Calculated properties

We ran AFQMC on cohesion (with the RPA's size correction) on calcite-type AlBO3 (R-3c) and found that its AFQMC cohesive energy is 6.60 eV atom⁻¹ and its fraction of the cohesive energy due to electron correlation is 28 %.
We ran AFQMC on cohesion (with the RPA's size correction) on MoWBeZnN4 (P3m1) and found that its AFQMC cohesive energy is 5.62 eV atom⁻¹ and its fraction of the cohesive energy due to electron correlation is 63 %.
When Rb2Mg3GeP4 (C222) is calculated with AFQMC on cohesion (with the RPA's size correction), the AFQMC cohesive energy is 3.07 eV atom⁻¹ and the fraction of the cohesive energy due to electron correlation is 46 %.
We ran AFQMC on cohesion (with the RPA's size correction) on gold rhodium sulfide (AuRhS2) (R-3m) and found that its AFQMC cohesive energy is 4.31 eV atom⁻¹ and its fraction of the cohesive energy due to electron correlation is 63 %.
We ran AFQMC on cohesion (with the RPA's size correction) on barium calcium zirconium oxide (BaCaZr2O6) (Imm2) and found that its AFQMC cohesive energy is 6.85 eV atom⁻¹ and its fraction of the cohesive energy due to electron correlation is 32 %.
When Li4SeO5 (I4/m) is calculated with AFQMC on cohesion (with the RPA's size correction), the AFQMC cohesive energy is 3.98 eV atom⁻¹ and the fraction of the cohesive energy due to electron correlation is 47 %.
When zinc zirconium nitride (ZnZrN2) (I4_1/amd) is calculated with AFQMC on cohesion (with the RPA's size correction), the AFQMC cohesive energy is 5.33 eV atom⁻¹ and the fraction of the cohesive energy due to electron correlation is 44 %.
When BiAg2IO6 (C2/m) is calculated with AFQMC on cohesion (with the RPA's size correction), the AFQMC cohesive energy is 3.14 eV atom⁻¹ and the fraction of the cohesive energy due to electron correlation is 76 %.
When Zn2AsN3 (Imm2) is calculated with AFQMC on cohesion (with the RPA's size correction), the AFQMC cohesive energy is 3.48 eV atom⁻¹ and the fraction of the cohesive energy due to electron correlation is 62 %.
We ran AFQMC on cohesion (with the RPA's size correction) on sodium gold arsenide (Na2AuAs) (Cmcm) and found that its AFQMC cohesive energy is 2.70 eV atom⁻¹ and its fraction of the cohesive energy due to electron correlation is 53 %.
We ran AFQMC on cohesion (with the RPA's size correction) on Y4N2Se2S (C2/m) and found that its AFQMC cohesive energy is 6.08 eV atom⁻¹ and its fraction of the cohesive energy due to electron correlation is 31 %.
When calcium cadmium chloride (CaCd2Cl6) (P-31m) is calculated with AFQMC on cohesion (with the RPA's size correction), the AFQMC cohesive energy is 3.18 eV atom⁻¹ and the fraction of the cohesive energy due to electron correlation is 26 %.
We ran AFQMC on cohesion (with the RPA's size correction) on AlB4O6N (F-43m) and found that its AFQMC cohesive energy is 6.73 eV atom⁻¹ and its fraction of the cohesive energy due to electron correlation is 28 %.
We ran AFQMC on cohesion (with the RPA's size correction) on MgCa2Li4Si2N6 (C2/m) and found that its AFQMC cohesive energy is 4.49 eV atom⁻¹ and its fraction of the cohesive energy due to electron correlation is 41 %.
When antiperovskite Mg3SbN is calculated with AFQMC on cohesion (with the RPA's size correction), the AFQMC cohesive energy is 3.28 eV atom⁻¹ and the fraction of the cohesive energy due to electron correlation is 49 %.
We ran AFQMC on cohesion (with the RPA's size correction) on magnesium gallium nitride (Mg3GaN3) (P2/m) and found that its AFQMC cohesive energy is 4.00 eV atom⁻¹ and its fraction of the cohesive energy due to electron correlation is 44 %.